Simulation summary

formula & case & method & remark & result \\
\hline
diamond cubic silicon & vacancy-fluorine pair (V$_\text{Si}$–F$_\text{i}$), charge 0, spin 1/2, about Cs symmetry, nucleus: Si with 4 Si at 2.35 to 2.36 Å, 5.82 Å from the atom with the most spin & r2SCAN on HSE06 geometries & - & spin-up minus spin-down electron count in the atom's Voronoi cell 0.019 electrons \\
4H-silicon carbide & oxygen interstitial defect (O$_\text{i}$), 4H polytype, charge -1, spin 1/2, about Cs symmetry, nucleus: C with 4 Si at 1.82 to 1.88 Å, 1.88 Å from the atom with the most spin & hybrid DFT (HSE06) & this charge is never the stable one; probably depends on the cell's size & spin-up minus spin-down electron count in the atom's Voronoi cell 0.032 electrons; s-projected spin magnetization within the atom's PAW sphere 0.004 electrons; site-projected net spin of p character (PAW sphere) 0.006 electrons \\